compound & space group & case & method & calculated max. energy gap near E_F [eV] & calculated HOMO-LUMO gap [eV] \\
\hline
monoclinic S₄Se₃Zn₇ & Cm & neutral missing S atom (site 1 of 4), 28-atom simulation cell & LMBJ & 2.772 & 2.772 \\
MgZn6Te7 & R3m & - & r²SCAN & 1.810 & 1.810 \\